| Crystal | Symmetry | Theory | Static dielectric constant for point-charge screening |
|---|---|---|---|
| barium zirconium nitride (BaZrN₂) | P4/nmm | r2SCAN meta-GGA | 29.6 |
| scandium indium sulfide (ScInS₃) | Cmc2₁ | r2SCAN+rVV10 | 11.9 |
| barium strontium oxide (Ba₅SrO₆) | C2/m | DFT (PBEsol) | 77.3 |
| holmium tantalum oxide (HoTaO₄) | C2/c | r2SCAN meta-GGA | 17.6 |
| barium sulfide (Ba₂S₃) | I4₁md | r2SCAN+rVV10 | 12.7 |
| AlAsSe3 | P21 | r2SCAN+rVV10 | 15.4 |
| bismuth gallium sulfide (BiGa₂S₄) | P4/nnc | r2SCAN meta-GGA | 14.1 |
| lithium copper gallium telluride (LiCuGa₂Te₄) | I4̄ | r2SCAN+rVV10 | 10.9 |